Calculated properties

Formula & Symmetry & System & Method & Remark & Result \\
\hline
high quartz (SiO2) & - & (0001)-plane biaxial strain: -1% & Tersoff (force field) & - & elastic strain energy 0.920 meV/atom; mean in-plane stress σ∥ (positive = tensile) -1.033 GPa \\
AsCl3 & - & two-dimensional crystal & PBEsol & - & average nearest-neighbour interatomic distance 2.495 angstrom; geometric thickness (center to center of the outermost atoms) 2.891 angstrom; cell length a 6.293 angstrom; mean distance between the arsenic site and the 6 closest atoms 2.495 angstrom \\
Ta5Al2C3 & R-3m & - & LAK & - & average volume per atom 13.9 Å³ per atom \\
Th2N2S & I4/mmm & - & PBEsol & doubtful: the cell is unstable against strain in DFT & c11 213.9 GPa; c12 59.67 GPa; c13 36.35 GPa; c33 133.8 GPa; c44 -10.32 GPa \\
TaNi & P4/nmm & at 7.5 GPa & PBEsol & - & D(E) averaged from about 0.2 eV below to about 0.2 eV above EF 0.542 states/eV per atom; average vF 4.539 10⁵ m/s \\
In2S & Pn-3m & - & WC & - & D(E) averaged from about 0.2 eV below to about 0.2 eV above EF 1.151 states/eV per atom \\
PdPt2NiSi4 & Pm & +1.5% shear, axes [001] and [100] & PBEsol & - & D(E) averaged from about 0.2 eV below to about 0.2 eV above EF 0.268 states/eV per atom; elastic strain energy 1.092 meV/atom; shear stress τ 1.675 GPa \\
Cd5S4Se & Cm & (010)-plane biaxial strain: +2% & Stillinger-Weber (force field) & - & elastic strain energy 8.218 meV/atom; mean in-plane stress σ∥ (positive = tensile) 2.495 GPa \\
SnGeN2 & Ima2 & - & PBE & - & calculated lowest direct band-gap energy E_dir 1.539 eV \\
BiFeO3 & R3m & - & revTPSS & - & calculated VBM–CBM gap 0.90 eV \\
LiAgSe & P21 & +1.5% biaxial strain in (001), no Poisson relaxation & PET-OMat-S+D3(BJ) (machine-learned potential) & doubtful & elastic strain energy 3.033 meV/atom; mean in-plane stress σ∥ (positive = tensile) 1.704 GPa \\
Mn3Co4 & R-3m & - & PBEsol & doubtful: it includes the strain energy of another functional's geometry & E_form 0.05 eV atom⁻¹ \\